{"compound": "heavily Mo-doped ZnO (P6₃mc) at a doping level of 8.8×10²⁰ cm⁻³ (2.08% of Zn replaced)", "system": "non-SOC calculation, ordered array of neutral impurities, host at its undoped r2SCAN lattice constants", "method": "TASK on r²SCAN geometries", "remark": "not checked against measurements", "calculated mean energy of the majority-spin Mo d level in the gap (above the valence band edge) [eV]": 1.17, "calculated bottom of the majority-spin Mo d level in the gap (above the valence band edge) [eV]": 1.17, "calculated top of the majority-spin Mo d level in the gap (above the valence band edge) [eV]": 1.17, "filling of the majority-spin Mo d level in the gap [%]": 100, "share on Mo of the majority-spin Mo d level in the gap [%]": 70}
{"compound": "cubic In2O3 (Ia-3) doped with 1.9×10²¹ cm⁻³ Mo (6.25% of the In sites)", "system": "neutral dopants periodically arranged on sites of symmetry -3 with 6-fold oxygen coordination, undoped lattice constants from r2SCAN, SOC omitted", "method": "TASK on r²SCAN geometries", "remark": "not checked against measurements; another form is close in energy, and other methods may prefer it", "calculated mean energy of the majority-spin Mo d level in the gap (above the valence band edge) [eV]": 2.66, "calculated bottom of the majority-spin Mo d level in the gap (above the valence band edge) [eV]": 2.48, "calculated top of the majority-spin Mo d level in the gap (above the valence band edge) [eV]": 2.76, "filling of the majority-spin Mo d level in the gap [%]": 100, "share on Mo of the majority-spin Mo d level in the gap [%]": 79}
{"compound": "Zn-site-doped ZnO (P63mc, [Mo]/([Mo]+[Zn]) = 2.78%, N_Mo = 1.2×10²¹ cm⁻³)", "system": "non-SOC calculation, ordered array of charge-neutral dopants, undoped r2SCAN cell parameters, dopant point group 3m", "method": "TASK on r²SCAN geometries", "remark": "not checked against measurements; dopant states pin the Fermi level, so the carrier count is an estimate", "calculated mean energy of the majority-spin Mo d level in the gap (above the valence band edge) [eV]": 1.30, "calculated bottom of the majority-spin Mo d level in the gap (above the valence band edge) [eV]": 1.28, "calculated top of the majority-spin Mo d level in the gap (above the valence band edge) [eV]": 1.33, "filling of the majority-spin Mo d level in the gap [%]": 100, "share on Mo of the majority-spin Mo d level in the gap [%]": 70}
{"compound": "β-phase Ga2O3 (C2/m) at a doping level of 3.2×10²¹ cm⁻³ (Mo substituting for 8.33% of the Ga atoms)", "system": "periodic neutral impurity centers, 6 O in the first coordination shell, pristine r2SCAN lattice vectors, non-SOC calculation", "method": "HSE06 on r²SCAN geometries", "remark": "not checked against measurements", "calculated mean energy of the majority-spin Mo d level in the gap (above the valence band edge) [eV]": 2.62, "calculated bottom of the majority-spin Mo d level in the gap (above the valence band edge) [eV]": 2.23, "calculated top of the majority-spin Mo d level in the gap (above the valence band edge) [eV]": 2.83, "filling of the majority-spin Mo d level in the gap [%]": 100, "share on Mo of the majority-spin Mo d level in the gap [%]": 79}